Computed values

| Formula | Space group | Theory | Current spin polarization [%] | Lowest plasma frequency ωp along any direction [eV] | ħω_p (largest principal component) [eV] | ρλ figure of merit [10⁻¹⁶ Ω m²] | Best-axis ρλ product [10⁻¹⁶ Ω m²] | Resistivity–mean free path product along the least favorable axis [10⁻¹⁶ Ω m²] |
|---|---|---|---|---|---|---|---|---|
| Fe2IrGe | F-43m, No. 216 | r2SCAN | 74 | 5.56 | 5.56 | 10.4 | 10.4 | 10.4 |